With rVV10, we obtain for PtNb2S4Se2 [#12] a calculated band-gap energy of 0.00 eV.
With DFT-PBEsol, we obtain for FrLuS2(11-20) [#166] (7.9 Å thin film) a surface formation energy of 0.51 J/m².
Calculations on the (100) surface of Pt2AgZn2 [P4/mbm] (3.7 Å film) with DFT (r2SCAN) yield a nearest-neighbor distance averaged over all atoms of 2.565 Å, a film thickness measured between the outermost atomic centers of 2.228 Å and a minimum atomic pair distance r_min of 2.533 Å.
With DFT-PBEsol, we obtain for IrPdSi2(010) [#26] (18.2 Å thin film) a near-Fermi-level density of states (DOS, window half-width ≈ 0.2 eV) of 0.218 states/eV per atom.